Calculated properties

compound & space group & theory & result \\
\hline
Ag$_5$Au$_6$Sn & Immm & r2SCAN & Sn 5p orbital occupancy per atom 3.0; band center ε_5p − E$_F$ of occupied Sn states -4.10 eV \\
BaPdCuSb$_2$ & P4/nmm & r2SCAN & Pd NQCC (absolute value) 58.8 MHz; highest pure quadrupole resonance frequency of palladium 17.6 MHz; electric field gradient (EFG) V$_{zz}$ at copper nuclei -0.19 ×10²¹ V/m²; Cu-site field-gradient asymmetry parameter 0.00; Cu NQCC (absolute value) 1.01 MHz; highest pure quadrupole resonance frequency of copper 0.504 MHz \\
Ce$_3$N$_4$ & R$\bar{3}$m & HSE06 & computed minimum direct band gap 2.29 eV; computed band gap with SOC 2.01 eV \\
Ba3In2Sb4 & C2/c & r2SCAN+rVV10 & electric field gradient (EFG) V$_{zz}$ at indium nuclei -1.95 ×10²¹ V/m²; In-site field-gradient asymmetry parameter 0.94; In NQCC (absolute value) 36.5 MHz; highest pure quadrupole resonance frequency of indium 5.62 MHz \\
Na2NdYSe4 & P2/m & r2SCAN+rVV10 & cell volume per atom 26.0 Å³ per atom \\
Sm$_{10}$Au$_3$As$_8$O$_{10}$ & I4/m & r2SCAN & intraband plasma frequency 2.79 eV; root-mean-square Fermi velocity 10.8 ×10⁵ m/s; electrical resistivity times electron MFP 68.6 ×10⁻¹⁶ Ω m²; min. plasma freq. 0.14 eV; maximum plasma frequency 3.41 eV; resistivity × MFP along the best axis 45.8 ×10⁻¹⁶ Ω m² \\
Ta$_4$AlC$_2$P & P$\bar{6}$m2 & r2SCAN & cell volume per atom 13.9 Å³ per atom \\
Zr$_2$Cu$_2$Ga$_3$ & Cmcm & r2SCAN & Re ε$_r$ at 633 nm wavelength 0.17; imaginary part of the dielectric function at 633 nm 22 \\
SrPaCl6 & C2/m & r2SCAN+rVV10 & on-site magnetic moment m_Pa 0.92 μB \\
Ag$_7$VF$_{12}$ & R$\bar{3}$ & r2SCAN & ΔE$_{hull}$ 31 meV/atom; cohesive energy of the solid 3.45 eV atom⁻¹; D$_{calc}$ 5.71 g/cm3 \\
Ca$_2$PdGa$_5$ & Cmcm & r2SCAN & reflection dip wavelength λ$_{dip}$ 410 nm; reflectance at the local minimum of the reflection spectrum 56 % \\
Nb4As3 & Cmcm & r2SCAN & average QTAIM atomic volume of Nb 15.2 Å^3; average QTAIM atomic volume of As 20.6 Å^3 \\
CsScGeS4 & P21/m, monoclinic & r2SCAN+rVV10 & electron effective mass along b 0.54 m_e; electron m* at 3° relative to the a axis 1.4 m_e; m$_e$* (3° from c*) 20 m_e \\
VRh$_2$Ir$_8$ & C2/m & r2SCAN & computed band gap with SOC 0.00 eV \\
Fr$_4$PuO$_5$ & I4 & r2SCAN+rVV10 & effective mass of holes in the c direction 35 m_e \\
RbVO2(SO4) & P212121 & r2SCAN & hydrostatic pressure coefficient of the energy gap 32.1 meV/GPa; computed V(dE_g/dV) -0.85 eV; computed V(∂E$_g$^dir/∂V) -0.85 eV; bulk modulus 26.5 GPa \\
Ca2RuPtN & P4/mmm & r2SCAN & electric field gradient (EFG) V$_{zz}$ at calcium nuclei -3.60 ×10²¹ V/m²; Ca-site field-gradient asymmetry parameter 0.87; Ca NQCC (absolute value) 3.55 MHz; highest pure quadrupole resonance frequency of calcium 0.699 MHz; electric field gradient (EFG) V$_{zz}$ at ruthenium nuclei -18.2 ×10²¹ V/m²; Ru-site field-gradient asymmetry parameter 0.00 \\
RbNa$_2$BiF$_6$ & R3 & HSE06 & computed band gap E$_g$ 6.32 eV \\
Ra2HfSe2S2 & I4/mmm & HSE06 & computed band gap E$_g$ 1.49 eV \\
Sc$_3$FeAl$_3$Si$_2$ & P$\bar{6}$2m & r2SCAN & shear elastic modulus 86.9 GPa; E 205 GPa; Poisson ratio 0.18; D$_{calc}$ 3.64 g/cm3; bulk modulus 108 GPa; universal anisotropy index (5G_V/G$_R$ + K$_V$/K$_R$ − 6) 0.19 \\
Pb2I3Br & P63mc & r2SCAN shifted to the HSE06 gap+SOC & computed absorption onset energy minus bandgap 0.07 eV; E$_{onset}$ (direct absorption, α = 10/μm) 2.81 eV; coefficient of direct absorption for 589 nm light 0.00 per μm; ideal solar cell efficiency for a 0.5 μm thick absorber with direct absorption only 17.3 % \\
AuO & C2/m & r2SCAN+rVV10 & electric field gradient (EFG) V$_{zz}$ at oxygen nuclei -12.5 ×10²¹ V/m²; O-site field-gradient asymmetry parameter 0.02; O NQCC (absolute value) 7.74 MHz; highest pure quadrupole resonance frequency of oxygen 2.32 MHz \\
Pu$_5$Pt$_3$ & P6$_3$/mcm & r2SCAN & DOS at the Fermi level (SOC included) 1.45 per eV per atom \\
Mn$_5$Rh & Cmmm & r2SCAN & average QTAIM atomic volume of Mn 13.2 Å^3; average QTAIM atomic volume of Rh 18.9 Å^3 \\
ilmenite-type ZnMnO$_3$ & - & r2SCAN+U shifted to the HSE06 gap & E$_{onset}$ (direct absorption, α = 1/μm) 3.38 eV; computed absorption onset energy minus bandgap 0.08 eV; E$_{onset}$ (direct absorption, α = 10/μm) 3.62 eV; coefficient of direct absorption for 589 nm light 0.00 per μm; ideal solar cell efficiency for a 0.5 μm thick absorber with direct absorption only 1.8 % \\
YPd$_2$Cu & I4/mmm & r2SCAN & partial DOS of Y 4d states at E$_F$ per eV and Y atom 0.46; partial DOS of Pd 4d states at E$_F$ per eV and Pd atom 0.071; partial DOS of Cu 3d states at E$_F$ per eV and Cu atom 0.048 \\
Cd$_2$MnPuO$_6$ & R$\bar{3}$ & r2SCAN+U & Bader partial charge averaged over Cd sites 1.29 e; Bader partial charge averaged over Mn sites 2.03 e; Bader partial charge averaged over Pu sites 2.46 e; Bader partial charge averaged over O sites -1.18 e \\
LaSc4S6 & Cmcm & HSE06 & computed band gap E$_g$ 0.00 eV \\
Y$_2$PdAgGa$_4$ & Amm2 & r2SCAN & CIELAB lightness L* 78; CIELAB a* -1; b* coordinate in CIELAB colour space 4; C*$_{ab}$ 4 \\
Fr$_2$Mg$_3$F$_8$ & C2/m & r2SCAN shifted to the HSE06 gap & refractive index at 589 nm nearly parallel to a* 1.46; refractive index (589 nm, 5° from c) 1.47; refractive index along the b axis at 589 nm 1.48 \\
Ni$_{15}$ZnGe$_4$ & P4/mmm & r2SCAN & minimum Ni–Ge interatomic distance 2.47 Å; shortest Ni–Ni distance 2.48 Å; minimum Ni–Zn interatomic distance 2.50 Å \\
Co$_3$NiPt$_4$ & I4/mmm & r2SCAN & partial DOS of Co 3d states at E$_F$ per eV and Co atom 0.97; partial DOS of Ni 3d states at E$_F$ per eV and Ni atom 1.08; partial DOS of Pt 5d states at E$_F$ per eV and Pt atom 0.36 \\